Simulation summary

1. a-InZnO (In:Zn = 1:3), O atom (neighbours Zn at 1.92 Å (which has 4 O), Zn at 1.98 Å (4 O), Zn at 2.04 Å (4 O), Zn at 2.14 Å (4 O); 2.38 Å from the defect) at an O vacancy holding two H (charge 0; as two H on metals; the missing O was bonded to 4 Zn; nearest metals Zn at 1.7 Å, Zn at 2.0 Å, Zn at 2.5 Å, Zn at 3.1 Å and Zn at 3.4 Å): HSE06 ΔSCF on r2SCAN geometries (remark: not checked against measurements; a learned potential made the glass; includes a lasting rearrangement of the glass) O 1s core-level binding energy shift relative to the O average in the defect-free film -0.35 eV
2. amorphous InGaZnO4 of low density (5.53 g/cm³), O atom (neighbours Ga at 1.78 Å (which has 4 O), Ga at 1.79 Å (4 O); 2.94 Å from the defect) at interstitial H (charge -1; as H on metal; nearest metals Ga at 1.5 Å, Ga at 2.7 Å, Ga at 2.8 Å, Ga at 3.2 Å and Zn at 3.3 Å): HSE06 ΔSCF on r2SCAN geometries (remark: not checked against measurements; a learned potential made the glass; usually not the lowest form at this charge; includes a lasting rearrangement of the glass; without the cell's charged background, about 0.2 eV higher per unit of positive charge) O 1s core-level binding energy shift relative to the O average in the defect-free film -0.87 eV
3. a-GaZnO (Ga:Zn = 2:1), O atom (of a hydroxyl; neighbours Ga at 1.86 Å (which has 4 O), Ga at 2.00 Å (5 O); H at 0.979 Å; 0.98 Å from the defect) at interstitial H (charge -1; as a hydroxyl; nearest metals Ga at 2.4 Å, Ga at 2.6 Å, Ga at 2.9 Å, Zn at 3.0 Å and Ga at 3.1 Å): HSE06 ΔSCF on r2SCAN geometries (remark: a learned potential made the glass; metals trap two of the electrons; without the cell's charged background, about 0.2 eV higher per unit of positive charge) O 1s core-level binding energy shift relative to the O average in the defect-free film 1.64 eV
4. fluorinated anatase TiO2(101) surface holding 5.2 bridging and 5.2 terminal F per nm², O atom (bonded to H and C; donating an H bond to F) of intact adsorbed acetic acid, adsorbed at an areal density of 0.86/nm²: PBEsol ΔSCF on r2SCAN+rVV10 geometries (remark: not checked against measurements) ΔEB(O 1s) referenced to gas-phase AcOH (O bonded to H and C) 0.32 eV
5. m-HfO2(001) on a-SiO2, O atom (bonded to 1 Si at 1.62 Å and 2 Hf at 2.19 to 2.23 Å; 2.3 Å from the defect's centre; at the interface) at an O vacancy (charge +1; spin moment 1 μB; 0.7 Å into the monoclinic HfO2 from the interface) in a stack: HSE06 ΔSCF (remark: atoms' shifts narrowly missed their lab check; one small model of the interface; the mean of any spin-split line) EB(O 1s) − mean EB(O 1s, interior of defect-free monoclinic HfO2) 1.46 eV
6. a-InGaO (In:Ga = 1:2), O atom (neighbours Ga at 1.82 Å (which has 4 O), Ga at 1.83 Å (4 O), In at 2.55 Å (5 O); 2.4 Å from the defect) at interstitial H (charge -1; as H on metal; nearest metals Ga at 1.8 Å, In at 2.0 Å, In at 2.1 Å, Ga at 3.0 Å and Ga at 3.6 Å): HSE06 ΔSCF on r2SCAN geometries (remark: not checked against measurements; a learned potential made the glass; usually not the lowest form at this charge; without the cell's charged background, about 0.2 eV higher per unit of positive charge) O 1s core-level binding energy shift relative to the O average in the defect-free film -0.48 eV
7. (110) silicon with HfO2 over an interlayer of SiO2, O atom (bonded to 4 Hf at 2.11 to 2.35 Å; 2.1 Å from the defect's centre; 1.6 Å into the amorphous HfO2 from the SiO2/HfO2 interface nearest the channel's upper face) at an O vacancy (charge 0; 3.5 Å into the amorphous HfO2 from the SiO2/HfO2 interface nearest the channel's upper face) in a stack: PBEsol ΔSCF on HSE06 geometries (remark: atoms' shifts narrowly missed their lab check; one small model of the interface; includes this model's interface dipole) ΔEB(O 1s) relative to the average inside the defect-free amorphous SiO2 on the upper channel surface -1.06 eV, ground-state part of the O 1s core-level binding-energy shift vs. the average line in defect-free a-SiO2 on the channel's upper face 0.31 eV, final-state (core-hole screening) term of the O 1s binding-energy shift relative to the average line in the amorphous SiO2 on the channel's top face without the defect -1.37 eV
8. SiO2 on (001)-oriented Si0.5Ge0.5 strained to match the silicon lattice, O atom (bonded to 2 Si at 1.61 to 1.67 Å with an angle of 131°; 3.1 Å from the defect's centre; 1.5 Å into the amorphous SiO2 from the interface) at a Si dangling bond (backed by two Si and one Ge, a centre of the Pb family) (charge -1; 0.7 Å into the Si0.5Ge0.5 from the interface) in a stack: HSE06 ΔSCF (remark: atoms' shifts narrowly missed their lab check; one small model of the interface; the alloy is an ordered stand-in) O 1s core-electron binding energy shift (ΔCEBE), zeroed at the interior average of the amorphous SiO2 film without the defect -1.51 eV